Calculated properties

YPdAl5 (P4/mmm) (uniaxial ε_[100] = +1%, ε_⊥ = 0) was studied in rVV10, where its computed band gap E_g equals 0.00 eV. KMnCl3 (Pm-3m) (at 4 GPa) was studied in PBEsol+DMFT, where its computed band gap E_g equals 4.35 eV. Within DFT (r2SCAN), ordered Ta0.5Nb0.5W3 (P4/mmm) (+3% biaxial strain parallel to (001), zero out-of-plane strain) is found to have a computed band gap E_g of 0.00 eV. HfSn2S6 (C2/m) was studied in rev-vdW-DF2, where its computed band gap E_g equals 0.49 eV. Within hybrid DFT (HSE06), CO2 (carbon dioxide) (P6_222) is found to have a computed band gap E_g of 8.67 eV. Sn3PbTe4 (Pm-3m) was studied in hybrid DFT (HSE06), where its computed band gap E_g equals 0.22 eV. CaNiPt3S5O3 (Cm) was studied in hybrid DFT (HSE06) (remark: not the ground state), where its computed band gap E_g equals 1.41 eV. Measurements on unstrained Cu3SbS4 (famatinite, I-42m) find a band gap of 0.74 eV (298 K). Within hybrid DFT (HSE06), famatinite Cu3SbS4 (uniaxial [110] strain of +1.6%) (remark: doubtful) is found to have a computed band gap E_g of 0.41 eV.